Formula	Space group	Theory	Result	expt.
ordered ZnTe0.25Se0.75	I-42m	r2SCAN	density 5.39 g/cm³; energy above competing phases 15 meV/atom; cohesive energy 2.73 eV/atom	-
KSrVO4	Pnma	r2SCAN	density 3.72 g/cm³; energy above competing phases -41 meV/atom; cohesive energy 5.55 eV/atom	-
MgCdS2	Pmn21	r2SCAN+rVV10	density 3.52 g/cm³; energy above competing phases 31 meV/atom; cohesive energy 3.54 eV/atom	-
Y2FeC2 (yttrium iron carbide)	Pnma	r2SCAN	density 5.53 g/cm³; energy above competing phases 81 meV/atom; cohesive energy 5.92 eV/atom; states at Fermi level 0.30 per eV per atom	-
NaBa3O (sodium barium oxide)	Amm2	r2SCAN	density 3.17 g/cm³; energy above competing phases 55 meV/atom; cohesive energy 3.09 eV/atom; states at Fermi level 0.67 per eV per atom	-
spinel Ni2CoO4	Fd-3m	r2SCAN	density 5.95 g/cm³; energy above competing phases -27 meV/atom; cohesive energy 4.86 eV/atom; states at Fermi level 0.27 per eV per atom	-
Hf3Se2 (hafnium selenide)	I4/mmm	optB86b-vdW	density 11.00 g/cm³; energy above competing phases 37 meV/atom; states at Fermi level 0.33 per eV per atom	-
Dy2ZnS4 (dysprosium zinc sulfide)	Pnma	r2SCAN+rVV10	density 5.21 g/cm³; energy above competing phases 38 meV/atom	-
Cu(BrO3)2	P21	r2SCAN+U	density 4.13 g/cm³; energy above competing phases 123 meV/atom	-
Al2Si2O7	C2/m	r2SCAN	density 3.43 g/cm³; energy above competing phases 81 meV/atom; cohesive energy 6.38 eV/atom	Al2Si2O7 (metakaolinite): density = 2.6 g/cm³ (298 K)
Mg2InGe2 (magnesium indium germanide)	P4/mbm	r2SCAN	density 4.91 g/cm³; energy above competing phases 184 meV/atom; cohesive energy 2.74 eV/atom; states at Fermi level 0.31 per eV per atom	-
Zr-V-Ni compound Zr2V3Ni	P6_3/mmc	r2SCAN	density 6.85 g/cm³; energy above competing phases 27 meV/atom; cohesive energy 5.13 eV/atom; states at Fermi level 0.78 per eV per atom	-
Mg-Ag-In compound MgAgIn2	I4/mmm	r2SCAN	density 6.96 g/cm³; energy above competing phases 24 meV/atom; cohesive energy 2.44 eV/atom; states at Fermi level 0.30 per eV per atom	-
α-iron(II) sulphate	Cmcm	r2SCAN+U	density 3.61 g/cm³; energy above competing phases -64 meV/atom	density = 3.65 g/cm³ (α, CrVO4 type, powder, X-ray density)
Y3Au7Si4 (yttrium gold silicide)	Immm	r2SCAN	density 11.20 g/cm³; energy above competing phases 15 meV/atom; cohesive energy 4.57 eV/atom; states at Fermi level 0.27 per eV per atom	-
KLaTa2O7 (potassium lanthanum tantalum oxide)	Amm2	r2SCAN	density 6.46 g/cm³; energy above competing phases 51 meV/atom; cohesive energy 6.89 eV/atom	-
VSiO3	R-3	r2SCAN+U	density 4.61 g/cm³; energy above competing phases 110 meV/atom	-
Pa2Os6B (protactinium osmium boride)	Fm-3m	r2SCAN	density 19.13 g/cm³; energy above competing phases -59 meV/atom; cohesive energy 7.84 eV/atom; states at Fermi level 0.50 per eV per atom	-
ThS	Fm-3m	r2SCAN	density 9.36 g/cm³; energy above competing phases -126 meV/atom; cohesive energy 6.49 eV/atom; states at Fermi level 0.63 per eV per atom	density = 9.5 g/cm³, cohesive energy = 6.55 eV per atom (heat of atomization)
AgCu6VMo5O24	P1	r2SCAN+U	density 4.50 g/cm³; energy above competing phases 12 meV/atom	-
Ba-Pt compound Ba2Pt3	P-3m1	r2SCAN	density 8.27 g/cm³; energy above competing phases 255 meV/atom; cohesive energy 4.87 eV/atom; states at Fermi level 0.46 per eV per atom	-
CuInTeS	I2_12_12_1	r2SCAN	density 5.51 g/cm³; energy above competing phases 49 meV/atom; cohesive energy 3.33 eV/atom	-
LuRhO3 (lutetium rhodium oxide)	Pnma	r2SCAN	density 9.79 g/cm³; energy above competing phases -32 meV/atom; cohesive energy 6.07 eV/atom	-
CuZn2GaS4 (copper zinc gallium sulfide)	I-42m	r2SCAN	density 4.27 g/cm³; energy above competing phases 3 meV/atom; cohesive energy 3.53 eV/atom	-